Computed values

triclinic C6H12O14P2Zn (P-1)
functional: r²SCAN+rVV10
average volume of zinc atoms by Bader partitioning: 8.6 Å3
average volume of hydrogen atoms by Bader partitioning: 2.8 Å3
average volume of carbon atoms by Bader partitioning: 8.6 Å3
average volume of phosphorus atoms by Bader partitioning: 2.9 Å3
average volume of oxygen atoms by Bader partitioning: 15.4 Å3